DFT results

* Sr3CaNb2O9 [P-3c1]: an optimally tuned hybrid (PBE-based) optimally tuned short-range exact-exchange fraction 24.0 %, quadratic spread of the Wannier function used to tune the functional 1.27 Å²
* Pb2SeI2 [P-3m1]: r²SCAN+rVV10 E_form -0.70 eV atom⁻¹
* Bi2AuGeSe5 [P2/m]: r²SCAN+rVV10 Debye-averaged speed of sound 1.76 km s⁻¹, fastest elastic wave speed in any crystal direction 3.63 km s⁻¹, lowest elastic wave velocity along any direction 1.28 km s⁻¹, longitudinal acoustic impedance of the polycrystalline aggregate 21.6 MRayl, amorphous limit of the lattice thermal conductivity at 300 K from the Cahill model 0.38 W/(m·K)
* LaCrF6 [R-3]: a learned potential, Reuss's bound at 300 K, on a structure that the potential relaxed and DFT didn't bulk modulus in the Reuss approximation at 300 K computed with a machine-learned force field 84 GPa